Simulation summary

PET-OMat-S (machine-learned potential) run on orthorhombic Pt4Ni2Ge3 (space group Amm2) (remark: without LO-TO splitting) finished: ω_max(Γ) = 270 cm^-1
GGA-PBE run on δ′-NbN (remark: without LO-TO splitting) finished: ω_max(Γ) = 637 cm^-1
SevenNet-0 (machine-learned potential) run on K2AuAlI6 (space group P4/mmm) (remark: without LO-TO splitting) finished: ω_max(Γ) = 280 cm^-1
LDA run on trigonal CdZnTe2 (space group P3m1) (remark: without LO-TO splitting) finished: ω_max(Γ) = 186 cm^-1